rhombohedral CuPtSr2 (space group R3m), on the lattice of Sr2NiCu by DFT-PBEsol → computed band gap Eg 0.00 eV
monoclinic Al2Ni2Ba (space group C2/m) by optB86b-vdW → average volume per atom 20.2 Å³/atom
tetragonal AlGa2ScN4 (space group P-42m), -2.4% biaxial strain in the (100) plane by DFT-HSE06 → computed band gap Eg 3.91 eV
tetragonal GaCd2CsSe4 (space group I-42m) by TM → average volume per atom 28.5 Å³/atom
Ta4Mo (space group R-3m) by DFT-r2SCAN → lattice parameter a 4.613 Å, c-axis length 14.22 Å, ρ_calc 15.58 g cm⁻³, mean distance to the closest neighbouring atom 2.779 Å
Na2TeI6 (space group P-31m) by DFT (LDA) → computed band gap Eg 1.66 eV
monoclinic AlNO4 (space group P2_1) by MACE-MPA-0 (machine-learned potential) → formation energy -1.12 eV atom⁻¹
Pb2ZnSn3S6 (space group C2/m) by HSEsol → computed band gap Eg 0.61 eV
monoclinic ZrSSe (space group P2_1/m) by GW (G0W0 from r2SCAN) → computed direct gap Eg,dir 1.688 eV
tetragonal Al2NiPtIr2 (space group P4mm) by DFT-PBEsol → compression modulus 245 GPa
trigonal TeP2O6F2 (space group P-3) by r2SCAN+D4 → effective mass of electrons 1.17 m_0
HfRhBi (space group F-43m) by evGW0@r2SCAN → computed direct gap Eg,dir 0.525 eV
rhombohedral WMoBaK2O8 (space group R3m) by HISS (remark: doubtful) → hole conductivity effective mass (directional harmonic mean) 4.257 m_0
β-Sn (space group I41/amd), -0.8% biaxial strain in the (100) plane by WC+SOC → density of electronic states g(E) within roughly 0.2 eV on either side of the Fermi level 0.483 states/eV per atom, Fermi velocity averaged over the Fermi surface 12.35 10⁵ m/s
cubic AlSrO3 (space group Pm-3m) by DFT-PBEsol → density of electronic states g(E) within roughly 0.4 eV on either side of the Fermi level 0.730 states/eV per atom, highest Γ-point phonon frequency of the simulation cell 706.4 cm^-1
TaRh (space group Pmma) by DFT-HSE06 → average volume per atom 15.6 Å³/atom
BaPd2 (space group P6/mmm) by DFT (LDA) (remark: without LO-TO splitting) → highest-frequency Γ mode without LO–TO splitting 229 cm^-1
WOCl4 (space group I4), -0.5% biaxial strain in the (001) plane by DFT-HSE06 → computed direct gap Eg,dir 2.626 eV
trigonal IrCuK2H6 (space group P-3m1), -0.5% biaxial strain in the (0001) plane by evGW0@PBEsol → computed band gap Eg 3.75 eV
tetragonal SnRh2Ti (space group I4/mmm) by DFT-r2SCAN → elastic stiffness constant C13 162.4 GPa, elastic stiffness constant C33 304.2 GPa, elastic stiffness constant C44 82.07 GPa, intraband plasma frequency ωp (isotropic average) 2.570 eV, in-plane Drude plasma frequency 1.749 eV, c-axis Drude plasma frequency 3.701 eV
rhombohedral InBNAs (space group R3m), +4.5% shear strain between [1-100] and [0001] by HISS (remark: doubtful) → computed direct gap Eg,dir 0.490 eV
Hf3SnSe8 (space group P2) by TPSS (remark: doubtful: it includes the strain energy of another functional's geometry) → formation energy -0.99 eV atom⁻¹
monoclinic MoTiC (space group Cm) by DFT-PBEsol → average volume per atom 12.3 Å³/atom
A15 Cr3Ge by MS2 → average volume per atom 11.6 Å³/atom
tetragonal W2CdBaO8 (space group I-4m2) by DFT-PBEsol → formation energy -2.16 eV atom⁻¹
hexagonal Al2Pt3Ca (space group P6/mmm) by optB88-vdW → compression modulus 136 GPa
trigonal Pt2MoSe4Te2 (space group P-3m1) by HISS → computed band gap Eg 0.00 eV
hexagonal Zn2RuGe (space group P6_3/mmc) by OFR2 → computed band gap Eg 0.00 eV
hexagonal SnAgLu (space group P6_3mc), on the lattice of ScAgSn by DFT-HSE06 → computed band gap Eg 0.00 eV
rhombohedral Zn4CdSSe4 (space group R3m) by DFT-r2SCAN → effective mass of electrons 0.13 m_0
Co2PbGe2 (space group P-3m1) by BLYP → average volume per atom 18.1 Å³/atom
hexagonal PtNbGe (space group P6_3mc), on the lattice of ZrPtGe by DFT (LDA) → density of electronic states g(E) within roughly 0.2 eV on either side of the Fermi level 1.057 states/eV per atom